Computed values

According to r²SCAN, an In atom (bonded to 5 O; to 6 O without the defect; 1.97 Å from the defect) at an O vacancy (charge +2; the missing O was bonded to 1 In and 2 Ga; nearest metals In at 2.0 Å, Ga at 2.3 Å, Ga at 2.5 Å, Ga at 3.5 Å and Ga at 3.7 Å) in amorphous 2:3:1 indium-gallium-zinc oxide (remark: not checked against measurements; a learned potential made the glass; includes a lasting rearrangement of the glass; without the cell's charged background, about 0.2 eV higher per unit of positive charge; with the core hole its sign may differ) has an initial-state contribution to the In 1s binding energy shift from the average over In atoms in the defect-free film of 0.35 eV and an initial-state contribution to the In 1s binding energy shift, referenced to the same atom with no defect present of 0.20 eV.
According to r²SCAN, an In atom (bonded to 5 O; 3.92 Å from the defect) at interstitial H (charge -1; as H on metal; nearest metals In at 1.8 Å, In at 1.9 Å, In at 2.1 Å, Zn at 3.1 Å and In at 3.4 Å) in amorphous In-Zn oxide (In:Zn = 5:1) (remark: not checked against measurements; a learned potential made the glass; the structure isn't a minimum in HSE06; usually not the lowest form at this charge; without the cell's charged background, about 0.2 eV higher per unit of positive charge; with the core hole its sign may differ) has an initial-state contribution to the In 1s binding energy shift from the average over In atoms in the defect-free film of 0.36 eV and an initial-state contribution to the In 1s binding energy shift, referenced to the same atom with no defect present of 0.07 eV.